Computed values

Compound & Theory & Remark & E_act vs. separately adsorbed reactants [eV] \\
\hline
surface reaction HI* + F* → HF* + I* on the Mo(110) surface & r²SCAN+rVV10//rev-vdW-DF2 & the same calculation in rev-vdW-DF2 missed its lab check & 0.07 \\
reaction RuF5* + B* → RuF4* + BF* on the Ru(0001) surface & rev-vdW-DF2 & this method missed its lab check; further bonds break past the saddle & 0.66 \\